Q: What does MACE-MPA-0 (machine-learned potential) give for CoRhFe2 (001) [Cmcm, no. 63] (film thickness 4.1 Å)?
A: The surface energy is 2.0 J/m2.